Simulation summary

Compound	Space group	System	Theory	Result
AgCuSn	I4/mmm	(001) surface, 12.6 Å film	r2SCAN	surface energy σ 0.50 J/m^2
Mg$_3$Zn$_2$HgO$_6$	C2, no. 5	-	PET-OMAD-S+D3(BJ) (machine-learned potential)	volume per atom 12.4 Å³/atom
2H-MoS$_2$	-	Nb$_\text{Mo}$ defect, on 1 of 8 sublattice sites	PBE+D3(BJ)	ΔE$_{sub}$ -0.47 eV
Si7C	Amm2	neutral Si vacancy (site 2 of 5), 32-atom cell, Si-rich	SevenNet-l3i5 (machine-learned potential)	defect formation energy 1.11 eV